r2SCAN0 run on Cu2In2Se2TeS [P1] finished: calculated band gap Eg = 1.70 eV